Computed values

compound, space group, system, theory, remark, γ_surf [J/m2]
HfWCo, Fmmm, "(110) surface, 8.5 Å film", BLYP, doubtful: it includes the strain energy of another functional's geometry, 2.01